With HSE06 on r2SCAN geometries, we obtain for an H atom (neighbours Ga at 1.54 Å (which has 4 O); nearest O at 2.46 and 2.53 Å) at interstitial H (charge -1; as H on metal; nearest metals Ga at 1.5 Å, Zn at 2.3 Å, Ga at 2.5 Å, Ga at 2.9 Å and Zn at 3.0 Å) in InGaZnO4 in the amorphous state (remark: such values missed their lab check, which had only other elements; a learned potential made the glass; the structure isn't a minimum in HSE06; usually not the lowest form at this charge) a quadrupolar coupling C_Q(²H) of 0.080 MHz and an electric field gradient asymmetry parameter of 0.06.